HSE gives Ta3Mn2 [R-3m] a min. optical phonon freq. at Γ (imag. as negative) of 159.8 1/cm.
EAM (force field) gives monoclinic Ti2Au3 [C2/m] a V/N of 17.8 Å³/atom.